r2SCAN run on Co3Se2 (space group No. 134) finished: energy of formation = 0.11 eV per atom
r2SCAN run on Na2PtH6 (space group No. 139) finished: volume = 12.6 Å³ per atom
PBEsol+U+V (U and V by linear response) run on SrMnCl4 (space group No. 88), element: Mn finished: largest moment of an atom by PBEsol+U+V = 4.39 μB
r2SCAN run on Ag3Zn4Fe3S10 (space group No. 25) finished: volume = 20.4 Å³ per atom
r2SCAN run on Al2Si2O7 (space group P-1) finished: calculated least direct gap = 6.17 eV
r2SCAN run on Zr5OsC3 (space group P4/mmm) finished: net moment = 0.00 μB per atom
r2SCAN run on HfTaCo4 (space group No. 123), no spin finished: energy of formation = 0.18 eV per atom
PBE run on Nb2AlC MAX phase (space group P63/mmc), compare: mixture finished: volume in PBE = 14.67 Å³ per atom, formation energy in PBE = -0.543 eV per atom